First-principles data

Calculations on aqueous cleavage of the Hf-O bond in Hf(OH)3-OAl(OH)2(H2O) (cluster model of doped or mixed HfO2) by OH⁻ (3 further explicit waters, etchant at 1 mol/L, hydrolysis) with ωB97M-V/SMD//B3LYP-D4 (remark: this method missed its lab check; the metal has fewer neighbors than in many solids, so may react far more easily than its film; the metal may hold too few waters; ωB97M-V's barriers on metals are below measured ones; forms with a further bridge, which can be much lower, were left out) yield a ΔΔG‡_solv (continuum model, 25 °C) of -37.7 kJ mol⁻¹, a zero-point component ΔE_ZPE of the Gibbs activation energy at 25 °C of 0.2 kJ mol⁻¹, a thermal contribution to the activation enthalpy (excluding zero-point energy) at 25 °C of -3.1 kJ mol⁻¹ and a contribution of the entropy of activation to ΔG‡ at 25 °C (−TΔS‡) of 6.9 kJ mol⁻¹.
Calculations on In–Sb oxidation by H2O2(aq) in InSb modeled as the In(OH)2(H2O)-SbH2 cluster (3 further explicit waters, etchant at 1 mol/L, multistep oxidation) with ωB97M-V/SMD//B3LYP-D4 (remark: this method missed its lab check; probably too high, as this functional overestimates saddles with a long O-O bond; the metal has fewer neighbors than in many solids, so may react far more easily than its film; the metal may hold too few waters; ωB97M-V's barriers on metals are below measured ones) yield a ΔΔG‡_solv (continuum model, 25 °C) of -0.8 kJ mol⁻¹, a zero-point component ΔE_ZPE of the Gibbs activation energy at 25 °C of -10.1 kJ mol⁻¹, a thermal contribution to the activation enthalpy (excluding zero-point energy) at 25 °C of 2.7 kJ mol⁻¹ and a contribution of the entropy of activation to ΔG‡ at 25 °C (−TΔS‡) of -1.0 kJ mol⁻¹.
With ωB97M-V/SMD//B3LYP-D4, we obtain for the attack of HCl(aq) that breaks the Si–N bond of Si(NH2)3-NH2 (a cluster representing silicon nitride) (3 further explicit waters, etchant at 1 mol/L, its parts already together, direct path with no adduct) (remark: this method missed its lab check; another of the molecules may react from a side branch more easily; a lower path may exist; ωB97M-V's Si-N barriers are far below those from measured etch rates) a ΔΔG‡_solv (continuum model, 25 °C) of 15.6 kJ mol⁻¹, a thermal contribution to the activation enthalpy (excluding zero-point energy) at 25 °C of 0.9 kJ mol⁻¹ and a contribution of the entropy of activation to ΔG‡ at 25 °C (−TΔS‡) of -1.7 kJ mol⁻¹.